InTe, sheet, 2L, parallel orientation, Te eclipsing Te | LDA | ionization potential: 5.2 eV